DFT results

## reduced-density amorphous InGaZnO4 (ρ = 5.53 g cm⁻³), O atom (bonded to 1 Ga and 2 Zn; to 1 Ga and 3 Zn without the defect; 1.77 Å from the defect) at interstitial H (charge -1; as a hydroxyl; nearest metals Zn at 2.3 Å, Zn at 2.4 Å, Ga at 3.0 Å, In at 3.0 Å and Zn at 3.0 Å)
LAK on r²SCAN geometries results
remark: such values missed their lab check; a learned potential made the glass; metals trap two of the electrons, and in HSE06 such forms are almost never as stable as charge +1; includes a lasting rearrangement of the glass; the sign means little, as η is near 1
¹⁷O NMR quadrupolar coupling parameter C_Q: -3.80 MHz